TiC(001)/P4mm-BaTiO3(001)/TiC(001) capacitor under short-circuit boundary conditions, 16 cation planes thick, ending in TiO2 below and BaO above, rock-salt TiC strained to fit the film, abrupt single-domain model, polarized away from the top interface
functional: PBEsol with a finer k-mesh on r2SCAN+rVV10 geometries
remark: the same calculation in HSE06 missed its lab check; the electrode is strained by up to 8.2%; sensitive to the k-mesh; carriers spilled into the film in r2SCAN+rVV10, so barriers and fields reflect a pinned band edge, not the interface
electron SBH at the interface on the tail side of the polarization vector: -0.08 eV
n-type Schottky barrier with polarisation pointing towards the interface: -0.13 eV
EF − EV at the interface that the polarisation points away from: 1.90 eV
hole barrier height for polarization directed toward the interface: 1.95 eV

the gas-phase dissociation FeBr(CO)2 → Fe(CO)2 + Br
functional: B2GP-PLYP-D3(BJ)//ωB97X-D3(BJ)
remark: not checked against measurements; the double hybrid and the other functionals disagree; a ground state's spin is unsure; spin-contaminated
energy required to break the bond at T = 0 K: 2.96 eV

CF3COOH on clean Rh(111), coverage 1.01 per nm², intact
functional: r2SCAN+rVV10
length of the shortest adsorbate-to-surface O-Rh bond: 2.05 angstrom
length of the shortest adsorbate-to-surface C-Rh bond: 2.06 angstrom
largest change in C-O bond length on adsorption: 0.149 angstrom
largest change in C-F bond length on adsorption: 0.014 angstrom
largest change in C-C bond length on adsorption: -0.007 angstrom

hexagonal boron nitride, interstitial Au atom
functional: r2SCAN+rVV10
Bader charge on Au for defect charge state q = +1: 0.37 e
Bader charge on Au for defect charge state q = 0: -0.08 e
Bader charge on Au for defect charge state q = -1: -0.53 e

aqueous-phase reaction of the F⁻ ion with the hydrogen-terminated Si10 cage that cleaves the SiHF-Si bond at an edge site representing the (100) surface, 3 further explicit waters, etchant at 1 mol/L, associative path
functional: ωB97M-V/SMD//B3LYP-D4
remark: this method missed its lab check; B3LYP-D4 and ωB97M-V disagree, so the saddle may be misplaced
maximum Gibbs energy rise from the reactants or any minimum to a later transition state at 25 °C: 46.9 kJ mol⁻¹
per-bond log10 TST rate (rate in s⁻¹) for 1 M etchant at T = 25 °C: 4.6
log_10 of the per-bond second-order Eyring rate constant (M⁻¹ s⁻¹) at 25 °C in the dilute limit: 4.6

bare wurtzite ZnO(10-10), ordered monolayer of the phosphonic acid C7H9O3P (R-PO(OH)2 → RPO3H* + H*, R = benzyl, H* on a surface anion)
functional: r2SCAN+rVV10 on rev-vdW-DF2 geometries
remark: not checked against measurements; a small difference, which magnifies errors; at one density or more, protons moved, so the layer isn't quite the equation's product
reaction energy per additional molecule as coverage goes from 2.39 to 2.98 nm⁻² (negative if favourable): -2.8 eV
reaction energy per additional molecule as coverage goes from 2.98 to 3.98 nm⁻² (negative if favourable): -2.3 eV

solid Al(iPr-amd)3, molecular crystal, space group R3, 1 formula unit per primitive cell, hypothetical packing copied from the In analogue, an ordered model of a disordered crystal
functional: r2SCAN-D4//rev-vdW-DF2
remark: the same calculation in rev-vdW-DF2 missed its lab check on differences between like compounds; melting and decomposition are ignored; this method overstates metal-organics' vapor pressures, on average over tenfold
base-10 logarithm of the vapor pressure in Pa at 25 °C: -2.9
base-10 logarithm of the vapor pressure in Pa at 125 °C: 2.5
base-10 logarithm of the vapor pressure in Pa at 175 °C: 4.3
base-10 logarithm of the vapor pressure in Pa at 225 °C: 5.7
equilibrium sublimation temperature at p = 1 Torr: 389 K

cubic rocksalt (B1) AlN with 33.3% scandium substitution on the cation sublattice, stress-free, one quasi-random Al32Sc16N48 cell
functional: DFT (PBEsol)
remark: the same calculation in r2SCAN+rVV10 missed its lab check
E − Ewz: -19.9 meV per formula unit